Relaxed structures from a DFT study of In on Si's site at the Si core of the basal 90° Shockley partial in SiC (P63mc)

They can include metastable forms and reference structures, such as a clean host or a free molecule. Learned potentials proposed many of the starting structures, and made any amorphous part.

The defect in the dipole's cell (C448InSi447, net moment 1 μB), relaxed in r2SCAN:
896
Lattice="19.5527 -20.1928 -1.5565 17.7566 20.1928 1.5522 0 0 12.3107" pbc="T T T"
Si 8.975 -2.385 -0.185
C 8.89 -5.502 -0.064
C 17.579 -17.965 -0.011
Si 19.371 -17.343 -0.007
C 19.456 -15.449 -0.009
Si 15.942 -14.793 -0.008
Si 21.244 -14.825 -0.011
C 15.973 -12.902 -0.009
C 21.284 -12.923 -0.013
Si 14.21 -12.267 -0.01
Si 19.513 -12.288 -0.011
Si 24.853 -12.313 -0.021
C 14.207 -10.395 -0.011
C 19.521 -10.396 -0.012
C 24.865 -10.402 -0.016
Si 12.431 -9.785 -0.014
Si 17.743 -9.764 -0.011
Si 23.084 -9.759 -0.013
Si 28.433 -9.766 -0.018
C 12.413 -7.912 -0.019
C 17.721 -7.872 -0.01
C 23.076 -7.848 -0.011
C 28.442 -7.838 -0.012
Si 8.884 -7.35 -0.036
Si 14.172 -7.28 -0.012
Si 19.49 -7.242 -0.01
Si 24.859 -7.204 -0.011
Si 30.235 -7.213 -0.021
C 14.13 -5.403 -0.009
C 19.437 -5.351 -0.008
C 24.831 -5.291 -0.006
C 30.261 -5.3 -0.027
Si 10.645 -4.885 -0.02
Si 5.409 -4.811 -0.022
Si 15.875 -4.747 -0.007
Si 21.202 -4.709 -0.01
Si 32.079 -4.692 -0.013
Si 26.623 -4.625 0.023
C 10.653 -3.054 -0.009
C 5.491 -2.925 -0.019
C 15.774 -2.856 0.001
C 21.088 -2.813 -0.011
C 32.158 -2.784 -0.016
Si 13.989 -2.253 0.003
Si 3.79 -2.238 0.011
Si 19.267 -2.199 -0.006
Si 24.669 -2.129 0.012
Si 30.362 -2.118 -0.028
C 13.785 -0.366 0.027
C 19.056 -0.314 -0.002
C 36.01 -0.304 -0.002
C 26.578 -2.688 0.082
C 4.056 -0.346 0.072
Si 5.933 0.243 0.123
Si 11.991 0.229 0.07
In 27.337 0.454 0.244
Si 9.406 0.204 1.201
C 8.072 -3.026 1.362
C 8.969 2.095 1.412
C 20.233 -17.981 1.534
C 22.121 -15.467 1.529
C 16.81 -15.43 1.53
Si 23.921 -14.853 1.521
Si 18.587 -14.807 1.529
C 13.328 -12.877 1.528
C 18.625 -12.912 1.528
C 23.954 -12.942 1.52
Si 16.859 -12.279 1.528
Si 22.179 -12.298 1.525
C 11.551 -10.405 1.527
C 16.861 -10.396 1.527
C 22.191 -10.397 1.526
C 27.54 -10.413 1.52
Si 9.774 -9.803 1.523
Si 15.086 -9.772 1.528
Si 20.409 -9.763 1.528
Si 25.761 -9.759 1.523
C 9.765 -7.939 1.51
C 15.064 -7.89 1.526
C 20.391 -7.863 1.529
C 25.762 -7.838 1.528
Si 11.53 -7.322 1.525
Si 16.825 -7.255 1.529
Si 22.168 -7.229 1.528
Si 27.549 -7.194 1.531
C 6.257 -5.454 1.515
C 11.509 -5.461 1.529
C 16.773 -5.37 1.531
C 22.119 -5.333 1.53
C 27.556 -5.275 1.543
Si 8.03 -4.875 1.457
Si 13.242 -4.785 1.529
Si 18.527 -4.726 1.531
Si 23.894 -4.682 1.531
Si 29.39 -4.672 1.528
C 2.889 -2.871 1.542
C 13.168 -2.895 1.541
C 18.413 -2.833 1.534
C 23.78 -2.784 1.532
C 29.464 -2.786 1.531
Si 6.373 -2.357 1.526
Si 11.396 -2.31 1.525
Si 16.61 -2.216 1.541
Si 21.942 -2.179 1.531
Si 33.113 -2.174 1.53
C 21.701 -0.294 1.528
C 33.356 -0.279 1.508
Si 19.895 0.328 1.537
Si 35.16 0.337 1.528
Si 24.994 0.523 1.505
C 14.383 2.178 1.549
C 19.73 2.22 1.54
Si 5.183 2.795 1.544
Si 10.754 2.756 1.514
Si 16.155 2.822 1.545
Si 21.474 2.866 1.539
Si 31.857 2.898 1.549
C 5.25 4.695 1.535
C 10.689 4.658 1.529
C 16.069 4.712 1.541
C 21.4 4.749 1.543
C 31.924 4.785 1.545
Si 7.057 5.305 1.508
Si 12.47 5.314 1.538
Si 17.839 5.355 1.541
Si 23.151 5.403 1.548
Si 28.43 5.47 1.549
C 7.078 7.226 1.525
C 12.445 7.225 1.539
C 17.799 7.25 1.542
C 23.121 7.283 1.545
C 28.428 7.333 1.544
Si 10.655 7.851 1.536
Si 16.014 7.869 1.541
Si 21.344 7.888 1.543
Si 26.652 7.922 1.548
C 10.659 9.769 1.539
C 16.008 9.764 1.542
C 21.33 9.766 1.541
C 26.644 9.782 1.538
Si 14.23 10.401 1.542
Si 19.559 10.396 1.542
Si 24.868 10.387 1.539
C 14.252 12.307 1.545
C 19.573 12.287 1.544
C 24.866 12.254 1.534
Si 16.041 12.929 1.545
Si 21.348 12.9 1.541
C 16.096 14.824 1.549
C 21.39 14.781 1.543
Si 17.892 15.45 1.549
Si 27.671 -2.129 1.648
C 11.156 -0.42 1.591
C 1.346 -0.317 1.552
C 16.392 -0.331 1.557
Si 3.153 0.302 1.568
Si 14.57 0.285 1.582
Si 29.929 0.394 1.577
C 3.354 2.193 1.552
C 30.079 2.294 1.562
C 24.935 2.368 1.555
Si 26.688 3.009 1.597
C 26.662 4.866 1.582
C 18.004 17.346 1.556
Si 16.255 17.994 1.554
C 6.746 -0.522 1.758
C 28.212 -0.358 1.968
C 8.278 -0.526 2.471
Si 8.809 -2.356 2.905
Si 8.883 -7.337 3.045
C 8.879 -5.477 3.019
Si 10.618 -4.829 3.049
C 24.358 -0.258 3.049
Si 7.943 2.718 2.971
C 7.955 4.64 3.025
C 17.579 -17.964 3.069
Si 19.369 -17.341 3.071
C 19.455 -15.448 3.068
Si 15.953 -14.778 3.069
Si 21.243 -14.824 3.067
C 15.979 -12.894 3.068
C 21.283 -12.922 3.064
Si 14.21 -12.274 3.069
Si 19.512 -12.288 3.067
Si 24.855 -12.315 3.057
C 14.208 -10.401 3.067
C 19.521 -10.396 3.067
C 24.867 -10.403 3.062
Si 12.434 -9.791 3.064
Si 17.743 -9.766 3.067
Si 23.084 -9.761 3.065
Si 28.433 -9.765 3.062
C 12.419 -7.923 3.059
C 17.72 -7.873 3.068
C 23.075 -7.85 3.067
C 28.443 -7.837 3.07
Si 14.174 -7.281 3.063
Si 19.489 -7.243 3.068
Si 24.857 -7.208 3.067
Si 30.236 -7.212 3.074
C 14.133 -5.404 3.064
C 19.435 -5.353 3.07
C 24.827 -5.3 3.068
C 30.264 -5.297 3.083
Si 5.409 -4.817 3.064
Si 15.874 -4.745 3.07
Si 21.2 -4.711 3.069
Si 32.088 -4.698 3.074
Si 26.616 -4.637 3.077
C 5.497 -2.939 3.073
C 10.575 -2.935 3.056
C 15.77 -2.852 3.077
C 21.081 -2.817 3.069
C 32.181 -2.802 3.082
C 26.555 -2.713 3.089
Si 3.785 -2.248 3.081
Si 13.98 -2.247 3.085
Si 19.263 -2.2 3.073
Si 24.673 -2.14 3.055
Si 30.407 -2.11 3.072
C 13.699 -0.365 3.139
C 3.973 -0.35 3.111
C 19.047 -0.315 3.07
C 36.004 -0.302 3.077
C 30.833 -0.243 3.05
Si 5.766 0.24 3.146
Si 0.506 0.321 3.094
Si 17.246 0.311 3.084
Si 22.523 0.357 3.068
Si 32.574 0.366 3.067
C 6.069 2.13 3.067
C 11.663 2.12 3.085
C 17.072 2.204 3.08
C 22.358 2.246 3.082
C 32.715 2.26 3.081
Si 2.489 2.829 3.093
Si 13.454 2.782 3.088
Si 18.826 2.844 3.077
Si 24.077 2.93 3.106
Si 34.489 2.873 3.08
Si 29.282 3.004 3.101
C 13.378 4.68 3.079
C 18.743 4.73 3.079
C 24.033 4.8 3.098
C 29.302 4.857 3.085
Si 9.76 5.277 3.063
Si 15.158 5.335 3.081
Si 20.502 5.374 3.08
Si 31.073 5.442 3.084
Si 25.783 5.457 3.108
C 9.759 7.205 3.073
C 15.123 7.238 3.08
C 20.464 7.263 3.081
C 25.768 7.321 3.092
Si 7.979 7.859 3.068
Si 13.334 7.859 3.08
Si 18.684 7.878 3.08
Si 23.994 7.908 3.084
Si 29.312 7.925 3.083
C 13.333 9.765 3.081
C 18.673 9.765 3.081
C 23.983 9.774 3.079
Si 11.554 10.416 3.079
Si 16.899 10.399 3.081
Si 22.211 10.393 3.08
C 11.569 12.339 3.082
C 16.919 12.297 3.083
C 22.217 12.272 3.079
Si 13.366 12.95 3.082
Si 18.7 12.918 3.083
Si 23.991 12.87 3.073
C 18.754 14.808 3.086
C 13.411 14.85 3.084
Si 20.539 15.428 3.084
Si 15.221 15.467 3.087
C 15.326 17.366 3.09
Si 18.912 17.979 3.095
Si 11.821 0.22 3.186
C 27.537 2.374 3.154
Si 27.882 0.567 3.528
Si 8.34 0.213 4.293
C 8.058 -3.005 4.496
Si 29.986 0.548 4.513
C 8.797 2.081 4.502
C 20.233 -17.979 4.609
Si 22.039 -17.36 4.612
C 22.12 -15.465 4.604
C 16.808 -15.433 4.608
Si 23.92 -14.852 4.596
Si 18.586 -14.809 4.608
C 13.323 -12.885 4.608
C 18.624 -12.913 4.606
C 23.954 -12.941 4.596
Si 16.858 -12.279 4.608
Si 22.179 -12.298 4.602
C 11.551 -10.405 4.603
C 16.861 -10.396 4.607
C 22.191 -10.397 4.604
C 27.539 -10.416 4.597
Si 9.775 -9.802 4.597
Si 15.086 -9.772 4.605
Si 20.409 -9.763 4.605
Si 25.761 -9.759 4.601
C 9.767 -7.94 4.583
C 15.063 -7.888 4.604
C 20.392 -7.862 4.607
C 25.761 -7.837 4.606
Si 11.529 -7.319 4.589
Si 16.824 -7.255 4.606
Si 22.169 -7.228 4.606
Si 27.546 -7.188 4.61
C 6.258 -5.46 4.597
C 11.508 -5.455 4.582
C 16.772 -5.37 4.609
C 22.122 -5.33 4.608
C 27.536 -5.255 4.622
Si 8.021 -4.866 4.556
Si 13.249 -4.796 4.603
Si 18.526 -4.727 4.609
Si 23.9 -4.679 4.608
Si 29.339 -4.609 4.607
C 2.892 -2.865 4.621
C 13.183 -2.916 4.613
C 18.41 -2.834 4.611
C 23.801 -2.777 4.605
C 29.335 -2.632 4.607
Si 11.416 -2.363 4.626
Si 6.377 -2.298 4.609
Si 16.611 -2.216 4.616
Si 21.943 -2.178 4.606
Si 33.132 -2.175 4.61
C 1.361 -0.318 4.643
C 16.404 -0.331 4.622
C 21.673 -0.297 4.591
C 33.376 -0.283 4.614
Si 14.595 0.287 4.639
Si 19.88 0.327 4.606
Si 35.168 0.337 4.621
Si 25.101 0.386 4.621
C 3.369 2.188 4.635
C 14.399 2.18 4.622
C 19.719 2.22 4.616
C 24.957 2.285 4.635
C 30.152 2.401 4.63
Si 10.684 2.683 4.598
Si 5.203 2.781 4.628
Si 16.162 2.825 4.62
Si 21.461 2.867 4.618
Si 31.9 2.943 4.624
C 10.656 4.618 4.609
C 5.257 4.685 4.615
C 16.073 4.714 4.618
C 21.393 4.752 4.619
C 26.661 4.84 4.647
C 31.945 4.815 4.621
Si 7.064 5.292 4.587
Si 12.454 5.294 4.615
Si 17.841 5.357 4.618
Si 23.14 5.418 4.625
Si 28.426 5.453 4.631
C 7.081 7.218 4.603
C 12.437 7.214 4.616
C 17.801 7.251 4.619
C 23.115 7.292 4.622
C 28.426 7.321 4.623
Si 10.653 7.852 4.613
Si 16.015 7.87 4.618
Si 21.34 7.892 4.62
Si 26.652 7.922 4.626
C 10.659 9.769 4.616
C 16.008 9.765 4.619
C 21.328 9.768 4.619
C 26.645 9.781 4.616
Si 14.231 10.403 4.619
Si 19.557 10.397 4.62
Si 24.869 10.388 4.616
C 14.252 12.31 4.621
C 19.571 12.287 4.621
C 24.868 12.258 4.611
Si 16.041 12.93 4.622
Si 21.346 12.899 4.619
C 16.096 14.824 4.624
C 21.389 14.78 4.621
Si 17.892 15.451 4.626
C 18.004 17.349 4.633
Si 16.254 17.994 4.631
Si 27.373 -2.069 4.672
C 6.594 -0.403 4.688
Si 3.18 0.297 4.668
Si 26.67 2.979 4.671
C 11.025 -0.533 4.835
C 26.864 -0.239 4.824
C 9.483 -0.554 5.513
Si 8.975 -2.385 5.97
C 17.582 -17.965 6.146
Si 19.372 -17.343 6.149
C 19.457 -15.45 6.146
Si 15.941 -14.793 6.145
Si 21.245 -14.825 6.145
C 15.972 -12.903 6.145
C 21.284 -12.923 6.142
Si 14.207 -12.272 6.144
Si 19.513 -12.289 6.144
Si 24.853 -12.314 6.135
C 14.206 -10.398 6.143
C 19.521 -10.397 6.144
C 24.865 -10.403 6.14
Si 12.431 -9.786 6.141
Si 17.743 -9.765 6.144
Si 23.084 -9.76 6.142
Si 28.435 -9.768 6.136
C 12.413 -7.912 6.136
C 17.72 -7.872 6.145
C 23.075 -7.849 6.145
C 28.445 -7.842 6.141
Si 8.884 -7.35 6.12
Si 14.172 -7.28 6.143
Si 19.489 -7.242 6.146
Si 24.858 -7.206 6.145
Si 30.236 -7.212 6.135
C 8.89 -5.501 6.092
C 14.131 -5.403 6.146
C 19.434 -5.352 6.147
C 30.263 -5.295 6.131
Si 10.645 -4.885 6.136
Si 5.409 -4.811 6.134
Si 15.875 -4.747 6.149
Si 21.198 -4.71 6.146
Si 32.084 -4.693 6.142
C 10.653 -3.054 6.146
C 5.491 -2.925 6.137
C 21.079 -2.815 6.145
C 32.169 -2.788 6.139
Si 30.383 -2.11 6.127
C 24.22 -0.264 6.114
C 30.679 -0.22 6.092
Si 22.477 0.35 6.135
Si 32.515 0.37 6.132
C 11.69 2.121 6.141
Si 7.954 2.721 6.09
C 7.959 4.643 6.125
Si 9.76 5.28 6.143
Si 7.979 7.859 6.145
C 24.828 -5.295 6.151
Si 26.618 -4.63 6.181
C 15.775 -2.856 6.156
C 26.561 -2.697 6.238
Si 13.989 -2.253 6.158
Si 3.79 -2.238 6.166
Si 19.261 -2.199 6.15
Si 24.638 -2.123 6.17
C 13.786 -0.365 6.182
C 4.055 -0.346 6.228
C 19.043 -0.313 6.153
C 36.015 -0.304 6.155
Si 11.992 0.229 6.226
Si 0.501 0.322 6.17
Si 17.235 0.311 6.166
C 6.1 2.139 6.184
C 17.067 2.204 6.162
C 22.342 2.246 6.152
C 32.707 2.258 6.159
C 27.512 2.355 6.222
Si 13.466 2.794 6.152
Si 18.823 2.842 6.158
Si 24.062 2.938 6.154
Si 34.487 2.869 6.161
Si 29.269 2.952 6.178
C 13.384 4.687 6.154
C 18.741 4.729 6.158
C 24.026 4.806 6.156
C 29.293 4.825 6.17
Si 15.162 5.338 6.156
Si 20.5 5.374 6.159
Si 25.782 5.449 6.177
Si 31.065 5.429 6.161
C 9.76 7.207 6.15
C 15.125 7.239 6.157
C 20.463 7.263 6.159
C 25.769 7.316 6.165
Si 13.336 7.857 6.154
Si 18.683 7.879 6.159
Si 23.993 7.907 6.161
Si 29.311 7.925 6.16
C 13.335 9.762 6.156
C 18.672 9.765 6.159
C 23.983 9.773 6.156
Si 11.557 10.41 6.156
Si 16.899 10.399 6.159
Si 22.211 10.392 6.157
C 11.576 12.326 6.16
C 16.919 12.297 6.161
C 22.217 12.271 6.157
Si 13.37 12.946 6.162
Si 18.7 12.919 6.161
Si 23.991 12.868 6.152
C 13.419 14.845 6.166
C 18.754 14.809 6.164
Si 20.539 15.431 6.163
Si 15.226 15.465 6.166
C 15.338 17.362 6.17
Si 18.914 17.98 6.175
Si 5.933 0.243 6.278
Si 27.159 0.538 6.528
Si 9.406 0.204 7.356
C 8.072 -3.026 7.517
Si 8.03 -4.875 7.612
Si 25.063 0.535 7.568
C 8.969 2.095 7.568
C 20.232 -17.981 7.691
C 22.121 -15.468 7.685
C 16.808 -15.432 7.683
Si 23.921 -14.853 7.677
Si 18.586 -14.808 7.683
C 13.328 -12.878 7.684
C 18.624 -12.912 7.682
C 23.954 -12.942 7.676
Si 16.858 -12.28 7.682
Si 22.179 -12.298 7.68
C 11.551 -10.404 7.68
C 16.861 -10.396 7.682
C 22.191 -10.398 7.681
C 27.54 -10.414 7.675
Si 9.774 -9.802 7.678
Si 15.086 -9.772 7.681
Si 20.408 -9.764 7.683
Si 25.761 -9.761 7.678
C 9.765 -7.938 7.666
C 15.064 -7.89 7.68
C 20.39 -7.864 7.684
C 25.762 -7.84 7.682
Si 11.53 -7.321 7.68
Si 16.825 -7.255 7.684
Si 22.166 -7.23 7.684
Si 27.552 -7.201 7.683
C 6.257 -5.454 7.67
C 11.509 -5.461 7.684
C 16.773 -5.37 7.687
C 22.116 -5.335 7.685
C 27.561 -5.288 7.69
Si 13.242 -4.785 7.684
Si 18.526 -4.726 7.687
Si 23.889 -4.684 7.686
Si 29.387 -4.666 7.683
C 2.889 -2.871 7.697
C 13.168 -2.894 7.696
C 18.412 -2.833 7.691
C 23.766 -2.79 7.687
C 29.459 -2.768 7.684
Si 6.373 -2.357 7.681
Si 11.397 -2.31 7.681
Si 16.61 -2.216 7.698
Si 21.932 -2.178 7.687
Si 33.119 -2.175 7.685
Si 27.663 -2.108 7.742
C 11.156 -0.42 7.747
C 1.346 -0.317 7.71
C 16.391 -0.33 7.716
C 21.669 -0.295 7.682
C 33.365 -0.281 7.668
Si 3.153 0.302 7.725
Si 14.57 0.285 7.739
Si 19.881 0.328 7.693
Si 35.165 0.336 7.686
Si 29.944 0.393 7.671
C 3.354 2.193 7.708
C 14.383 2.178 7.705
C 19.722 2.221 7.696
C 30.088 2.289 7.712
C 24.907 2.391 7.703
Si 5.183 2.795 7.7
Si 10.754 2.756 7.67
Si 16.154 2.822 7.701
Si 21.466 2.867 7.694
Si 31.862 2.896 7.7
Si 26.659 3 7.747
C 5.25 4.695 7.691
C 10.689 4.658 7.685
C 16.069 4.712 7.697
C 21.395 4.751 7.698
C 31.923 4.782 7.699
C 26.663 4.856 7.722
Si 7.057 5.305 7.663
Si 12.471 5.314 7.693
Si 17.839 5.355 7.697
Si 23.145 5.408 7.704
Si 28.425 5.465 7.703
C 7.078 7.226 7.68
C 12.445 7.224 7.694
C 17.799 7.25 7.697
C 23.118 7.286 7.7
C 28.426 7.329 7.698
Si 10.656 7.85 7.691
Si 16.014 7.869 7.697
Si 21.341 7.889 7.698
Si 26.651 7.925 7.7
C 10.66 9.767 7.695
C 16.008 9.764 7.698
C 21.329 9.767 7.697
C 26.645 9.784 7.691
Si 14.23 10.4 7.697
Si 19.558 10.397 7.698
Si 24.868 10.387 7.694
C 14.253 12.307 7.7
C 19.572 12.287 7.699
C 24.866 12.254 7.689
Si 16.041 12.929 7.701
Si 21.347 12.9 7.697
C 16.097 14.823 7.704
C 21.39 14.782 7.698
Si 17.893 15.449 7.705
C 18.006 17.345 7.712
Si 16.258 17.994 7.709
C 28.184 -0.249 7.834
C 6.746 -0.522 7.914
C 8.278 -0.526 8.626
Si 8.809 -2.356 9.06
C 24.348 -0.243 9.136
Si 7.943 2.718 9.126
C 17.573 -17.964 9.225
Si 19.366 -17.342 9.227
C 19.453 -15.449 9.224
Si 15.952 -14.78 9.223
Si 21.242 -14.824 9.222
C 15.979 -12.895 9.223
C 21.283 -12.922 9.22
Si 14.213 -12.269 9.223
Si 19.512 -12.289 9.222
Si 24.855 -12.316 9.212
C 14.209 -10.398 9.221
C 19.52 -10.397 9.222
C 24.867 -10.404 9.217
Si 12.433 -9.79 9.219
Si 17.742 -9.766 9.222
Si 23.084 -9.761 9.22
Si 28.434 -9.766 9.217
C 12.419 -7.922 9.214
C 17.72 -7.873 9.223
C 23.074 -7.852 9.222
C 28.443 -7.839 9.225
Si 8.883 -7.337 9.2
Si 14.174 -7.281 9.218
Si 19.489 -7.243 9.223
Si 24.856 -7.21 9.221
Si 30.236 -7.213 9.227
C 8.879 -5.477 9.175
C 14.134 -5.404 9.219
C 19.435 -5.353 9.226
C 24.826 -5.304 9.22
C 30.264 -5.297 9.235
Si 5.409 -4.817 9.22
Si 10.618 -4.829 9.204
Si 15.874 -4.745 9.226
Si 21.2 -4.71 9.225
Si 32.088 -4.7 9.228
Si 26.618 -4.649 9.21
C 5.497 -2.939 9.228
C 10.575 -2.935 9.211
C 15.771 -2.852 9.234
C 21.081 -2.816 9.229
C 32.182 -2.803 9.234
C 26.561 -2.742 9.191
Si 3.785 -2.248 9.236
Si 13.98 -2.247 9.241
Si 19.264 -2.2 9.231
Si 24.677 -2.126 9.19
Si 30.41 -2.117 9.225
C 19.048 -0.315 9.233
C 36.001 -0.302 9.237
C 30.81 -0.248 9.182
Si 17.247 0.311 9.244
Si 22.531 0.358 9.194
Si 32.559 0.362 9.216
C 6.069 2.13 9.223
C 11.664 2.12 9.241
C 17.072 2.204 9.238
C 22.352 2.248 9.234
C 32.711 2.256 9.235
Si 2.488 2.829 9.249
Si 13.454 2.782 9.244
Si 18.826 2.843 9.235
Si 34.486 2.871 9.234
Si 29.278 3.002 9.244
C 7.955 4.64 9.18
C 13.379 4.68 9.235
C 18.743 4.73 9.236
C 29.301 4.856 9.236
Si 9.76 5.277 9.219
Si 15.158 5.335 9.237
Si 20.502 5.375 9.237
Si 31.072 5.44 9.238
C 9.759 7.205 9.229
C 15.124 7.238 9.236
C 20.464 7.263 9.237
C 25.767 7.327 9.239
Si 7.979 7.859 9.223
Si 13.334 7.859 9.235
Si 18.684 7.879 9.236
Si 23.992 7.91 9.238
Si 29.312 7.926 9.236
C 13.333 9.765 9.236
C 18.673 9.765 9.236
C 23.982 9.775 9.234
Si 11.554 10.415 9.234
Si 16.899 10.399 9.237
Si 22.211 10.393 9.235
C 11.57 12.338 9.237
C 16.919 12.297 9.239
C 22.217 12.273 9.235
Si 13.367 12.948 9.238
Si 18.7 12.918 9.239
Si 23.99 12.871 9.228
C 13.413 14.849 9.24
C 18.754 14.808 9.242
Si 20.539 15.428 9.24
Si 15.223 15.466 9.242
C 15.33 17.364 9.245
C 3.973 -0.35 9.267
C 13.699 -0.365 9.295
Si 5.766 0.24 9.302
Si 11.821 0.22 9.342
Si 0.504 0.321 9.252
C 27.527 2.38 9.283
Si 24.07 2.935 9.251
C 24.03 4.807 9.251
Si 25.779 5.465 9.251
Si 18.912 17.979 9.251
Si 27.858 0.553 9.509
Si 8.34 0.213 10.448
Si 29.948 0.547 10.636
C 9.766 -7.941 10.739
Si 11.529 -7.319 10.744
C 11.508 -5.455 10.737
Si 8.021 -4.866 10.711
C 8.058 -3.006 10.651
C 21.707 -0.294 10.745
C 26.799 -0.341 10.67
Si 25.108 0.383 10.697
C 8.797 2.081 10.657
Si 7.064 5.292 10.742
C 20.231 -17.979 10.764
Si 22.038 -17.36 10.767
C 22.12 -15.466 10.759
C 16.805 -15.433 10.763
Si 23.92 -14.852 10.752
Si 18.584 -14.81 10.764
C 13.332 -12.872 10.763
C 18.624 -12.913 10.762
C 23.954 -12.941 10.751
Si 16.858 -12.279 10.763
Si 22.179 -12.298 10.758
C 11.552 -10.403 10.758
C 16.861 -10.396 10.762
C 22.191 -10.397 10.759
C 27.539 -10.415 10.753
Si 9.774 -9.804 10.753
Si 15.086 -9.771 10.76
Si 20.41 -9.762 10.761
Si 25.761 -9.759 10.757
C 15.063 -7.888 10.759
C 20.393 -7.861 10.762
C 25.76 -7.837 10.761
Si 16.824 -7.255 10.762
Si 22.17 -7.226 10.761
Si 27.545 -7.187 10.764
C 6.258 -5.46 10.752
C 16.772 -5.37 10.764
C 22.127 -5.327 10.763
C 27.533 -5.255 10.771
Si 13.248 -4.796 10.758
Si 18.526 -4.727 10.765
Si 23.906 -4.673 10.76
Si 29.338 -4.616 10.758
C 2.891 -2.865 10.777
C 13.182 -2.916 10.768
C 18.411 -2.834 10.769
C 23.817 -2.766 10.757
C 29.332 -2.642 10.75
Si 11.415 -2.363 10.781
Si 6.377 -2.299 10.764
Si 16.611 -2.217 10.773
Si 21.956 -2.176 10.76
Si 33.124 -2.175 10.767
Si 27.361 -2.108 10.77
C 6.594 -0.403 10.843
C 1.36 -0.318 10.799
C 16.405 -0.331 10.78
C 33.352 -0.282 10.772
Si 3.18 0.297 10.824
Si 14.595 0.287 10.796
Si 19.896 0.328 10.764
Si 35.155 0.337 10.778
C 3.369 2.187 10.791
C 14.399 2.18 10.778
C 19.724 2.22 10.774
C 24.969 2.285 10.773
C 30.139 2.397 10.777
Si 10.684 2.683 10.753
Si 5.203 2.78 10.783
Si 16.163 2.825 10.776
Si 21.467 2.866 10.772
Si 31.89 2.94 10.774
Si 26.675 3.012 10.807
C 10.656 4.618 10.764
C 5.257 4.685 10.771
C 16.074 4.714 10.774
C 21.397 4.751 10.776
C 31.943 4.813 10.775
C 26.658 4.868 10.781
Si 12.453 5.294 10.77
Si 17.842 5.357 10.775
Si 23.145 5.416 10.781
Si 28.43 5.463 10.783
C 7.081 7.218 10.758
C 12.437 7.213 10.772
C 17.801 7.251 10.775
C 23.117 7.291 10.779
C 28.429 7.329 10.777
Si 10.654 7.851 10.768
Si 16.015 7.87 10.774
Si 21.341 7.891 10.776
Si 26.652 7.921 10.778
C 10.659 9.768 10.771
C 16.008 9.764 10.775
C 21.328 9.768 10.774
C 26.644 9.781 10.77
Si 14.231 10.403 10.774
Si 19.558 10.397 10.775
Si 24.869 10.389 10.771
C 14.252 12.31 10.777
C 19.572 12.287 10.777
C 24.867 12.258 10.766
Si 16.041 12.93 10.778
Si 21.346 12.899 10.775
C 16.096 14.824 10.781
C 21.389 14.78 10.777
Si 17.892 15.451 10.782
C 18.004 17.349 10.789
Si 16.253 17.994 10.787
C 11.025 -0.534 10.991
C 9.483 -0.554 11.668
Si 7.954 2.721 12.245
C 24.302 -0.253 12.272
C 30.612 -0.218 12.259
Si 0.499 0.322 12.325
Si 17.241 0.311 12.321
Si 22.512 0.357 12.29
Si 32.485 0.373 12.291
C 6.1 2.139 12.339
C 11.69 2.121 12.296
C 17.07 2.204 12.318
C 22.358 2.247 12.308
C 32.694 2.258 12.315
Si 13.466 2.794 12.308
Si 18.827 2.841 12.314
Si 24.083 2.926 12.3
Si 34.479 2.868 12.317
Si 29.283 2.998 12.329
C 7.959 4.643 12.28
C 13.383 4.687 12.31
C 18.743 4.729 12.314
C 24.037 4.797 12.314
C 29.316 4.862 12.323
Si 9.76 5.281 12.298
Si 15.161 5.338 12.311
Si 20.503 5.373 12.315
Si 31.077 5.446 12.316
Si 25.789 5.45 12.332
C 9.76 7.208 12.306
C 15.125 7.239 12.312
C 20.465 7.262 12.315
C 25.771 7.317 12.321
Si 7.978 7.859 12.3
Si 13.335 7.858 12.31
Si 18.684 7.878 12.314
Si 23.996 7.907 12.317
Si 29.315 7.927 12.315
C 13.335 9.762 12.312
C 18.673 9.765 12.314
C 23.984 9.773 12.311
Si 11.556 10.41 12.311
Si 16.899 10.399 12.315
Si 22.212 10.392 12.313
C 11.576 12.326 12.315
C 16.919 12.297 12.317
C 22.217 12.271 12.312
Si 13.369 12.946 12.317
Si 18.7 12.919 12.316
Si 23.991 12.868 12.307
C 13.417 14.846 12.321
C 18.754 14.809 12.319
Si 20.539 15.43 12.318
Si 15.224 15.465 12.321
C 15.333 17.364 12.326
Si 18.913 17.98 12.331
C 27.531 2.546 12.353
